Computed values

| Crystal | Symmetry | System | Functional | Remark | Result |
|---|---|---|---|---|---|
| clean Si0.75Ge0.25(001)-(2×1) with a_in-plane = a_Si (ε = −1.0%) | - | reaction SiH2Cl2(g) → SiHCl2* + H* (dissociative adsorption; SiHCl2 goes to the Ge atom and H to the Si atom) at the two atoms of one dimer (bare Si and bare Ge), 2.36 nm² cell | RPBE//r2SCAN+rVV10 | not checked against measurements; one random arrangement of the alloy | pre-reaction adsorption energy, negative when bound 0.18 eV; energy of reaction, from isolated reactants to product -1.12 eV |
| Mo2N | I4_1/amd | freestanding [001]-oriented nanowire, 0.59 nm in diameter,, 18 atoms per repeat, as Mo12N6, 300 K, current along the wire | r²SCAN | not checked against measurements | ballistic conductance for a Fermi level shift of -0.2 eV 1.99 G₀; ballistic conductance for a Fermi level shift of -0.1 eV 0.720 G₀; ballistic conductance for a Fermi level shift of +0.1 eV 0.527 G₀; ballistic conductance for a Fermi level shift of +0.2 eV 2.25 G₀ |
| 4H-SiC(0001), with one H on each top Si atom, after adsorbing 4.1 H per nm² | - | 0.98 nm² cell | r2SCAN+rVV10 | a rebuilt layer, which a real surface needn't reach; on the hexagonally stacked one of this polytype's two terraces | number of severed backbonds in the slab cell 5 |
| one Ru adatom on strained Ir(111) (ε_xx = ε_yy = +3%) | - | - | RPBE | not checked against measurements; functionals disagree on its spin | lowest hopping diffusion barrier 0.523 eV |
| gaseous SiMe2(NMe2) | - | name: (dimethylamido)dimethylsilicon | ωB97X-D3(BJ) | - | Hirshfeld charge on Si 0.26 e; Hirshfeld charge on each CH3 ligand -0.09 e; Hirshfeld charge on the NMe2 ligand -0.08 e; Hirshfeld spin population ρ_spin(Si) 0.68; Hirshfeld spin population ρ_spin of each coordinated methyl group 0.09; Hirshfeld spin pop. on NMe2 0.15 |
| o-Hf0.5Zr0.5O2(100) on a-Al2O3 | - | model's 6 Al atoms bonded to six O in the amorphous Al2O3 in a stack | PBEsol on HSE06 geometries | atoms' shifts narrowly missed their lab check; one small model of the interface; the alloy is an ordered stand-in; the frozen core made Al's shifts 12% off in test molecules | average initial-state binding-energy shift ΔE_B of the Al 2p level from its mean in the interior of the amorphous Al2O3 0.24 eV; min ΔE_B(Al 2p, initial state) relative to the amorphous Al2O3 interior mean -0.34 eV; maximum Al 2p binding-energy shift in the initial-state approximation, referenced to the mean in the amorphous Al2O3 interior 0.65 eV |
| hexagonal GaN | - | gallium-on-nitrogen antisite (Ga_N), charge -1, spin 1/2, about Cs symmetry, nucleus: Ga with 4 Ga at 2.20 to 2.26 Å, part of the defect and with the most spin | HSE06 | - | ⁶⁹Ga quadrupolar coupling constant C_Q 78.3 MHz; η_EFG 0.02; spin-up minus spin-down electron count in the atom's Voronoi cell 0.337 electrons; atomic s spin population ρ_s (PAW sphere) 0.002 electrons; spin-up minus spin-down p occupation in the atom's PAW sphere 0.240 electrons; d-orbital spin population in the atom's PAW sphere 0.005 electrons |
| antipolar o-ZrO2 (Pbca) with Ti substituted at 6.25% of the cation sites | - | clamped to the polar phase's (001) plane at +1% biaxial strain, in its own lowest orientation, one quasi-random Zr30Ti2O64 cell | r2SCAN+rVV10 | not checked against measurements | total energy difference with respect to the Pca2_1 ferroelectric film -9.0 meV per formula unit |
| amorphous In-Ga-Zn oxide (In:Ga:Zn = 5:1:3) | - | O atom (neighbours Ga at 1.90 Å (which has 5 O), Zn at 2.16 Å (4 O), In at 2.16 Å (5 O), Zn at 2.17 Å (5 O); 2.49 Å from the defect) at an O vacancy (charge +2; the missing O was bonded to 3 In and 1 Ga; nearest metals In at 2.3 Å, In at 2.3 Å, Ga at 2.5 Å, In at 2.6 Å and In at 3.4 Å) | r2SCAN with half a core hole | such values missed their lab check; a learned potential made the glass | O K-edge XAS onset shift vs. the same atom in the defect-free structure -0.11 eV; O K-edge XAS centroid shift vs. the same atom in the defect-free structure -0.43 eV |
| layer of N(ads) on Si-terminated hex-MoSi2(10-11) | - | 1.07 nm² cell | rev-vdW-DF2 | not checked against measurements; the surface itself rearranges | mean formation energy per adsorbate at 14.1 per nm², against N2(g) -1.01 eV |
| amorphous In-Ga-Zn-O (In:Ga:Zn = 1:4:1) | - | In atom (neighbours O at 2.03, 2.09, 2.10, 2.19 and 2.28 Å; nearest metal Zn at 3.12 Å; 4.41 Å from the defect) at an O vacancy holding two H (charge +1; as H2; the missing O was bonded to 3 Ga; nearest metals Ga at 1.9 Å, Ga at 2.4 Å, Ga at 2.8 Å, Ga at 3.0 Å and Ga at 3.2 Å) | HSE06 on r2SCAN geometries | not checked against measurements; a learned potential made the glass; this method's Ga and In couplings were 30 to 70% too small in two measured radicals; the isotropic part lacks core polarization; this form is never the stable one in HSE06 | a_iso(¹¹⁵In) 85.0 MHz; A_min(¹¹⁵In) (hyperfine principal value of smallest magnitude) 82.0 MHz; intermediate-magnitude principal value of the ¹¹⁵In hyperfine tensor 83.0 MHz; largest-magnitude principal value of the ¹¹⁵In hyperfine tensor 91.0 MHz |
| NiSi2 | Fm-3m | interstitial F, in the lowest form on its migration path | r²SCAN | not checked against measurements | isotropic elastic dipole (positive for lattice expansion) 5.5 eV |